Computed values

## hexagonal RhB
DFT-LDA results
density of states N(E) averaged over approximately E$_{F}$ ± 0.2 eV: 0.131 states/eV per atom

## PdLaLi in P$\bar{6}$2m
WC results
density of states N(E) averaged over approximately E$_{F}$ ± 0.2 eV: 0.583 states/eV per atom

## Sc$_{5}$Sb$_{4}$S in Immm
MS-B86bl results
density of states N(E) averaged over approximately E$_{F}$ ± 0.2 eV: 0.259 states/eV per atom

## NiPt$_{3}$ in P4/mmm, +1.6% uniaxial strain along [001], other dimensions held
MS-B86bl results
density of states N(E) averaged over approximately E$_{F}$ ± 0.2 eV: 0.949 states/eV per atom
average v$_{F}$: 4.391 10⁵ m/s
spin polarization P close to the Fermi level: -10.12 %
max. atomic spin moment m$_{s}$: 1.053 μ_B
strain energy: 3.500 meV per atom
σ (uniaxial, tension positive): 5.361 GPa

## Ga$_{2}$B$_{3}$N$_{3}$P$_{2}$ in I$\bar{4}$m2
r²SCAN results
remark: doubtful: it relaxed to a cell whose proportions differ from the given one's by over 8%
density of states N(E) averaged over approximately E$_{F}$ ± 0.2 eV: 0.238 states/eV per atom

## CuNiAsO in P4/nmm, on the lattice of PdCuAsO
GGA-PBEsol results
remark: doubtful
density of states N(E) averaged over approximately E$_{F}$ ± 0.2 eV: 0.612 states/eV per atom

## NbHf$_{2}$CrN$_{4}$ in C2/m, on the lattice of CrTi2NbN4
OFR2 results
density of states N(E) averaged over approximately E$_{F}$ ± 0.2 eV: 0.420 states/eV per atom
spin polarization P close to the Fermi level: 20.98 %
max. atomic spin moment m$_{s}$: 1.834 μ_B

## Mo$_{2}$TaS$_{5}$Te in P3m1
vdW-DF2 results
density of states N(E) averaged over approximately E$_{F}$ ± 0.2 eV: 0.358 states/eV per atom

## Ti$_{2}$W$_{3}$Ta$_{3}$ in Immm, at 8 GPa
r2SCAN+D3(BJ)-ATM results
density of states N(E) averaged over approximately E$_{F}$ ± 0.2 eV: 0.975 states/eV per atom

## CuNiY in Pmma, +2% biaxial strain in the (100) plane, other dimensions held
r²SCAN results
density of states N(E) averaged over approximately E$_{F}$ ± 0.2 eV: 0.623 states/eV per atom
strain energy: 8.463 meV per atom
mean in-plane stress σ$_{∥}$ (positive = tensile): 3.631 GPa

## Ir8Ni in I4/mmm, -0.75% uniaxial strain along [100]
DFT-LDA results
density of states N(E) averaged over approximately E$_{F}$ ± 0.2 eV: 1.079 states/eV per atom

## ZnLuPTe in R$\bar{3}$m
rev-vdW-DF2 results
density of states N(E) averaged over approximately E$_{F}$ ± 0.2 eV: 0.103 states/eV per atom

## TcBa$_{2}$O$_{4}$ in I4/mmm
GGA-PBEsol results
density of states N(E) averaged over approximately E$_{F}$ ± 0.2 eV: 0.360 states/eV per atom

## Ga$_{6}$AuCa in P4/mmm, -1.5% biaxial strain in the (001) plane
r²SCAN results
remark: doubtful: the k-mesh, or the interpolation on it, may be too coarse
density of states N(E) averaged over approximately E$_{F}$ ± 0.2 eV: 0.257 states/eV per atom

## RhSbS in Pmn2$_{1}$
BEEF-vdW results
density of states N(E) averaged over approximately E$_{F}$ ± 0.2 eV: 0.053 states/eV per atom
G$_{VRH}$: 58.05 GPa
aggregate Young's modulus Y (VRH): 147.5 GPa
Poisson's ratio (Voigt–Reuss–Hill average): 0.271
isotropic aggregate V$_{P}$: 5.084 km s⁻¹
transverse wave speed c$_{T}$ in a polycrystalline solid: 2.852 km s⁻¹

## HgSnPbSe$_{3}$ in Imm2
HSE results
density of states N(E) averaged over approximately E$_{F}$ ± 0.2 eV: 0.128 states/eV per atom

## Ba2IrPtIn4 in Amm2
vdW-DF-C09 results
remark: doubtful
density of states N(E) averaged over approximately E$_{F}$ ± 0.2 eV: 0.426 states/eV per atom

## PtSnS$_{3}$Te in P3m1, -0.8% uniaxial strain along [11-20]
r2SCAN+rVV10 results
density of states N(E) averaged over approximately E$_{F}$ ± 0.2 eV: 0.237 states/eV per atom
strain energy: 0.488 meV per atom
σ (uniaxial, tension positive): -0.686 GPa

## Al$_{4}$MgCa in F$\bar{4}$3m
HSE12s results
density of states N(E) averaged over approximately E$_{F}$ ± 0.2 eV: 0.444 states/eV per atom

## AuPdTi in I4mm, -3% uniaxial strain along [110]
r²SCAN results
density of states N(E) averaged over approximately E$_{F}$ ± 0.2 eV: 0.448 states/eV per atom
average v$_{F}$: 4.207 10⁵ m/s
strain energy: 11.62 meV per atom
σ (uniaxial, tension positive): -7.634 GPa

## CmS2 in Fm-3m
r²SCAN results
density of states N(E) averaged over approximately E$_{F}$ ± 0.2 eV: 0.454 states/eV per atom
average v$_{F}$: 4.351 10⁵ m/s
spin polarization P close to the Fermi level: 84.29 %
max. atomic spin moment m$_{s}$: 6.338 μ_B

## CuO in R3m, +1.6% biaxial strain in the (0001) plane
WC results
density of states N(E) averaged over approximately E$_{F}$ ± 0.2 eV: 1.226 states/eV per atom

## Al$_{2}$Ir$_{3}$Ta in P4/mmm, at 20 GPa
GGA-PBEsol results
density of states N(E) averaged over approximately E$_{F}$ ± 0.2 eV: 0.246 states/eV per atom

## Y4Ag3Zn in P4/mmm, +2% biaxial strain in the (001) plane
r²SCAN results
density of states N(E) averaged over approximately E$_{F}$ ± 0.2 eV: 0.621 states/eV per atom
strain energy: 5.487 meV per atom
mean in-plane stress σ$_{∥}$ (positive = tensile): 1.950 GPa

## alpha-NiS, -1.5% biaxial strain in the (0001) plane
r²SCAN results
density of states N(E) averaged over approximately E$_{F}$ ± 0.2 eV: 0.634 states/eV per atom
average v$_{F}$: 3.462 10⁵ m/s
strain energy: 4.536 meV per atom
mean in-plane stress σ$_{∥}$ (positive = tensile): -3.596 GPa

## VWSiC3 in P3m1
WC results
density of states N(E) averaged over approximately E$_{F}$ ± 0.2 eV: 0.447 states/eV per atom

## Pd5SnGa in P4/mmm
TASK results
density of states N(E) averaged over approximately E$_{F}$ ± 0.2 eV: 0.263 states/eV per atom

## C15 PuNi2 in Fd-3m
v2-sregTM results
density of states N(E) averaged over approximately E$_{F}$ ± 0.2 eV: 1.753 states/eV per atom
spin polarization P close to the Fermi level: 72.34 %
max. atomic spin moment m$_{s}$: 4.982 μ_B

## Cu$_{4}$Ag$_{3}$ in I4/mmm, -3% biaxial strain in the (001) plane
GGA-PBEsol results
density of states N(E) averaged over approximately E$_{F}$ ± 0.2 eV: 0.289 states/eV per atom
strain energy: 3.243 meV per atom
mean in-plane stress σ$_{∥}$ (positive = tensile): -1.758 GPa

## Al$_{2}$NiPt$_{2}$Ru$_{3}$ in P4/mmm
r²SCAN results
density of states N(E) averaged over approximately E$_{F}$ ± 0.2 eV: 0.922 states/eV per atom

## CuPt$_{4}$Fe$_{3}$ in P4/mmm
DFT-LDA results
density of states N(E) averaged over approximately E$_{F}$ ± 0.2 eV: 0.689 states/eV per atom
spin polarization P close to the Fermi level: -21.23 %
max. atomic spin moment m$_{s}$: 2.732 μ_B

## Zn$_{2}$Pu in Fd$\bar{3}$m
HSE results
density of states N(E) averaged over approximately E$_{F}$ ± 0.2 eV: 1.137 states/eV per atom
spin polarization P close to the Fermi level: 43.68 %
max. atomic spin moment m$_{s}$: 5.273 μ_B